First-principles data

* PbSi4C5 in R3m, -2.4% biaxial strain in the (0001) plane: PBE energy relative to the unstrained cell 20.72 meV/atom, mean in-plane stress, positive in tension -12.12 GPa